Au4 Ba1 Ca1 Sn2 in R-3m, rhombohedral by DFT-r2SCAN => hyperbolic bandwidth 0.00 eV, ⟨ε_2^inter⟩ (800–2500 nm) 55
Br6 In1 K2 Tl1 in R3, rhombohedral by r²SCAN+rVV10 => E_hull 33 meV/atom, cohesive energy (E_coh) 2.94 eV per atom, volumetric mass density 4.08 g/cm^3, formation energy per atom including spin-orbit coupling -1.350 eV per atom
CaAu2In in Fm-3m by DFT-r2SCAN => abs. cross section per particle volume (small sphere in water, 400–700 nm) 26 μm²/μm³, abs. cross section per particle volume (small sphere in water, 700–1350 nm) 1.5 μm²/μm³
CoNi2Pd in R3m by DFT-r2SCAN => d_NN(Co–Ni) 2.43 angstrom, NN Pd–Pd separation 2.58 angstrom
Ca1 N6 Re2 Sr3 in P-3m1, trigonal by DFT-r2SCAN => d_NN(Re–N) 1.78 angstrom, d_NN(Ca–N) 2.40 angstrom, d_NN(Sr–N) 2.60 angstrom
ReSbO2F8 in P21/c by r²SCAN+rVV10 => d_NN(Re–O) 1.66 angstrom, d_NN(Re–F) 1.82 angstrom, d_NN(Sb–F) 1.86 angstrom
In1 Nb14 Ti1 in P4/mmm, tetragonal by DFT-r2SCAN => ε_2^inter(0.5 eV) 122, ε_2^inter(0.75 eV) 68, ε_2^inter(1 eV) 57, ε_2^inter(1.25 eV) 41, ε_2^inter(1.5 eV) 32, ε_2^inter(2 eV) 21
Ca1 Cu1 Ni4 in F-43m, cubic by DFT-r2SCAN => reflectance at 450 nm 60 %, reflectance at 550 nm 60 %, reflectance at 633 nm 60 %, reflectance at 650 nm 60 %
C14H12BBrN2O2 in C2/m, monoclinic by r²SCAN+rVV10 => E_hull 248 meV/atom, cohesive energy (E_coh) 5.18 eV per atom, volumetric mass density 1.67 g/cm^3
Li3CrH6 in R-3c by DFT-r2SCAN => m_e* (DOS) 3.3 m0, effective conduction band density of states (300 K) 1.5e+20 cm⁻³, separation between the lowest conduction band and the next one of the same spin 0.11 eV, hole DOS effective mass 28 m0, N_V (300 K) 3.7e+21 cm⁻³, energy offset ΔE to the next same-spin valence band 0.00 eV
Ga2 La1 Mg2 in I4/mmm, tetragonal by DFT-r2SCAN => unscreened plasma frequency 3.74 eV, rms Fermi velocity ⟨v_F²⟩^(1/2) 6.20 ×10⁵ m/s, λ × ρ_0 23.4 ×10⁻¹⁶ Ω m², smallest intraband plasma frequency 3.15 eV, plasma frequency along the direction where it is highest 4.01 eV, figure of merit ρλ along the optimal transport axis 22.3 ×10⁻¹⁶ Ω m²
In3 Se8 Ti1 Y3 in R-3m, rhombohedral by r²SCAN+rVV10 => lightness in the CIE L*a*b* color space 59, a* value -1, yellowness (b*) -7, metric chroma C*_ab 7
Rh5 Ru1 Zr6 in Cmmm, orthorhombic by DFT-r2SCAN => reflectance at 450 nm 39 %, reflectance at 550 nm 40 %, reflectance at 633 nm 48 %, reflectance at 650 nm 49 %
K2C3O5N4 in P21/c by r²SCAN shifted to the HSE06 gap => long-wavelength limit of the optical refractive index n_∞ 1.92, clamped-ion dielectric permittivity ε(∞) 3.67, index of refraction at 589 nm 2.16, double refraction at long wavelengths 0.728, birefringence Δn at 589 nm 1.111, direct-transition absorption onset at α = 1 × 10⁴ cm⁻¹ 2.66 eV
O3 Tm1 V1 in Pnma, orthorhombic by DFT-HSE06 (remark: 4f levels left out) => computed band-gap energy 2.89 eV
Cu2 S2 Se1 Zr1 in C2/m, monoclinic by DFT-r2SCAN => average Bader volume of Cu 13.4 Å3, average Bader volume of Zr 12.9 Å3, average Bader volume of Se 27.3 Å3, average Bader volume of S 24.4 Å3
Ba1 S2 Te1 in Imm2, orthorhombic by r²SCAN+rVV10 => mean Bader charge on barium atoms 1.48 e, mean Bader charge on tellurium atoms 0.35 e, mean Bader charge on sulfur atoms -0.92 e
MgCo3Si7 in R-3c by DFT-r2SCAN => d_NN(Co–Si) 2.30 angstrom, d_NN(Mg–Co) 2.89 angstrom
CsOH·2H2O in Pca2_1, orthorhombic by DFT-r2SCAN => occupation n_5p per Cs atom 6.0, DOS-weighted average of E − E_VBM over occupied Cs 5p states -6.22 eV, occupation n_2p per O atom 5.1, DOS-weighted average of E − E_VBM over occupied O 2p states -2.42 eV, occupation n_1s per H atom 0.4, DOS-weighted average of E − E_VBM over occupied H 1s states -5.86 eV
Li2ScNpS4 in P2/m by DFT-r2SCAN => d_NN(Sc–S) 2.61 angstrom, d_NN(Li–S) 2.65 angstrom, d_NN(Np–S) 2.76 angstrom
As4 Ca2 Pt3 Rh1 in P-4m2, tetragonal by DFT-r2SCAN => ρλ figure of merit along the worst transport axis 31.7 ×10⁻¹⁶ Ω m²
Rb2NbSe2S in C2/m by r²SCAN+rVV10 shifted to the HSE06 gap => long-wavelength limit of the optical refractive index n_∞ 2.14, clamped-ion dielectric permittivity ε(∞) 4.59, index of refraction at 589 nm 2.35, double refraction at long wavelengths 0.240, birefringence Δn at 589 nm 0.350, direct-transition absorption onset at α = 1 × 10⁴ cm⁻¹ 2.07 eV
F6 Hg1 Pb1 in R-3, rhombohedral by DFT-r2SCAN => energy separation between the two highest valence bands 0.00 eV
Zr6RhGa in R-3 by DFT-r2SCAN => unscreened Drude plasma energy 3.11 eV, lowest volume plasmon energy E_p 16.17 eV, Q_LSP (−ε′/ε″) at 633 nm 0.36, fraction of incident sunlight absorbed by an opaque specimen 34 %, light transmittance τ_v of a 10 nm layer 19 %, hyperbolic bandwidth 0.00 eV